Computed values

CoNiB2 (space group P4/mmm) by PBE -> near-Fermi-level density of states (DOS, window half-width ≈ 0.2 eV) 0.447 states/eV per atom, mean magnitude of the group velocity on the Fermi surface 4.290 10⁵ m/s, spin polarisation near the Fermi level 19.20 %, largest local spin magnetic moment μ_spin 0.574 Bohr magnetons, orientationally averaged unscreened plasma frequency 6.184 eV, basal-plane Drude plasma energy ħω_p 6.521 eV
VWSe2Te2 (space group P-6m2), with the lattice vectors of TaWSe2Te2 by rev-vdW-DF2 -> near-Fermi-level density of states (DOS, window half-width ≈ 0.2 eV) 0.492 states/eV per atom, spin polarisation near the Fermi level -38.99 %, largest local spin magnetic moment μ_spin 0.877 Bohr magnetons
MnGa2PbO6 (space group P-6m2) by PBEsol -> near-Fermi-level density of states (DOS, window half-width ≈ 0.2 eV) 0.152 states/eV per atom, spin polarisation near the Fermi level -0.03 %, largest local spin magnetic moment μ_spin 3.523 Bohr magnetons
LuZr (space group Cm), uniaxial strain ∥ [010]: -0.8% by PBEsol -> near-Fermi-level density of states (DOS, window half-width ≈ 0.2 eV) 1.213 states/eV per atom, E(ε) − E(0) 0.611 meV atom⁻¹, uniaxial tensile stress (negative in compression) -0.920 GPa
AuHgSn8 (space group C222), -0.8% uniaxial strain along [100] by PBE (remark: doubtful) -> near-Fermi-level density of states (DOS, window half-width ≈ 0.2 eV) 0.363 states/eV per atom
CoNiAl2 (space group P2/m), biaxial ε_∥ = -1.5%, (010) plane by PBE -> near-Fermi-level density of states (DOS, window half-width ≈ 0.2 eV) 0.702 states/eV per atom, mean magnitude of the group velocity on the Fermi surface 3.438 10⁵ m/s, spin polarisation near the Fermi level -32.33 %, largest local spin magnetic moment μ_spin 0.606 Bohr magnetons, E(ε) − E(0) 4.398 meV atom⁻¹, mean in-plane normal stress in the tension-positive convention -3.873 GPa
bcc titanium by LDA -> near-Fermi-level density of states (DOS, window half-width ≈ 0.2 eV) 2.292 states/eV per atom, mean magnitude of the group velocity on the Fermi surface 2.989 10⁵ m/s
CoCuSn2 (space group P-6m2), uniaxial strain ∥ [11-20]: -2% by LDA -> near-Fermi-level density of states (DOS, window half-width ≈ 0.2 eV) 0.714 states/eV per atom, E(ε) − E(0) 2.080 meV atom⁻¹, uniaxial tensile stress (negative in compression) -1.811 GPa
YAl3Te4 (space group I422), with the lattice vectors of YIn3Te4 by PBE -> near-Fermi-level density of states (DOS, window half-width ≈ 0.2 eV) 0.665 states/eV per atom
rocksalt lutetium(III) nitride, biaxial ε_∥ = +1.6%, (001) plane by WC -> near-Fermi-level density of states (DOS, window half-width ≈ 0.2 eV) 0.038 states/eV per atom
tantalum(IV) carbide (TaC) (space group P63/mmc) by r²SCAN -> near-Fermi-level density of states (DOS, window half-width ≈ 0.2 eV) 0.414 states/eV per atom, arithmetic mean of the Voigt and Reuss shear moduli 61.63 GPa, E_VRH 171.8 GPa, ΔE relative to the B1 phase 151.4 meV atom⁻¹; vs experiment: TaC (B1, Fm-3m): shear modulus 220 GPa (300 K); TaC (Fm-3m): Young's modulus 560 GPa
Ni4Pt2Si3 (space group Amm2) by revPBE -> near-Fermi-level density of states (DOS, window half-width ≈ 0.2 eV) 0.244 states/eV per atom
Zn2VGe2 (space group Imm2) by PBEsol (remark: doubtful: the run may have ended in a false, metastable or unconverged electronic or spin state) -> near-Fermi-level density of states (DOS, window half-width ≈ 0.2 eV) 0.786 states/eV per atom, spin polarisation near the Fermi level 30.10 %, largest local spin magnetic moment μ_spin 0.950 Bohr magnetons
Ni3Cu3Al2 (space group R3m), at 3 GPa by r2SCAN+rVV10 -> near-Fermi-level density of states (DOS, window half-width ≈ 0.2 eV) 0.482 states/eV per atom
Cu2OSe (space group P-4m2), +4.5% shear deformation between [100] and [001] by PBE -> near-Fermi-level density of states (DOS, window half-width ≈ 0.2 eV) 0.442 states/eV per atom, mean magnitude of the group velocity on the Fermi surface 4.591 10⁵ m/s, E(ε) − E(0) 0.238 meV atom⁻¹, τ 0.123 GPa
CrMn3O6 (space group R3) by revPBE -> near-Fermi-level density of states (DOS, window half-width ≈ 0.2 eV) 0.479 states/eV per atom, spin polarisation near the Fermi level 98.62 %, largest local spin magnetic moment μ_spin 3.545 Bohr magnetons
La2CoSnO6 (space group Fm-3m), at 5 GPa by PBE -> near-Fermi-level density of states (DOS, window half-width ≈ 0.2 eV) 0.166 states/eV per atom, spin polarisation near the Fermi level -3.27 %, largest local spin magnetic moment μ_spin 0.090 Bohr magnetons
Al3Co (space group Pm-3m) by LDA -> near-Fermi-level density of states (DOS, window half-width ≈ 0.2 eV) 0.377 states/eV per atom
Ba2PbSnO6 (space group P4/mmm), -0.5% uniaxial strain along [110] by r2SCAN+D3(BJ) (remark: doubtful: the average over energy may be far from the value at the Fermi level itself, and can even change the other way) -> near-Fermi-level density of states (DOS, window half-width ≈ 0.2 eV) 0.183 states/eV per atom
Cu3Au-type MnPt3 by r²SCAN -> near-Fermi-level density of states (DOS, window half-width ≈ 0.2 eV) 0.716 states/eV per atom, mean magnitude of the group velocity on the Fermi surface 4.740 10⁵ m/s, spin polarisation near the Fermi level 21.18 %, largest local spin magnetic moment μ_spin 4.044 Bohr magnetons; vs experiment: ordered moment 3.72 μB (for Mn, Mn site, incompletely ordered alloy, polarized neutron diffraction)
hcp gold (space group P63/mmc), +1.6% biaxial strain in (11-20), no Poisson relaxation by PBE (remark: doubtful) -> near-Fermi-level density of states (DOS, window half-width ≈ 0.2 eV) 0.312 states/eV per atom, E(ε) − E(0) 6.827 meV atom⁻¹
SmCo2Al3 (space group P6/mmm), +1.5% biaxial strain in (0001), no Poisson relaxation by r²SCAN (remark: doubtful) -> near-Fermi-level density of states (DOS, window half-width ≈ 0.2 eV) 1.130 states/eV per atom, spin polarisation near the Fermi level 15.14 %
GaAlNAs (space group P3m1), -1% biaxial strain in the (0001) plane by rSCAN -> near-Fermi-level density of states (DOS, window half-width ≈ 0.2 eV) 0.095 states/eV per atom
Mo3Ag (space group Pm-3n) by PBE -> near-Fermi-level density of states (DOS, window half-width ≈ 0.2 eV) 0.754 states/eV per atom